| Compound | Symmetry | Theory | R(450 nm) [%] | R(550 nm) [%] | R(633 nm) [%] | R(650 nm) [%] |
|---|---|---|---|---|---|---|
| orthorhombic InGa2Sn | Cmcm | r2SCAN meta-GGA | 86 | 86 | 85 | 85 |